Simulation summary

1. AsF3 (P31c, No. 159): r²SCAN+D4 V/N 17.7 Å³/atom